Calculated properties

| compound | space group | functional | static dielectric constant ε_0 |
|---|---|---|---|
| Sr2GeO4 | Fddd | PBEsol | 9 |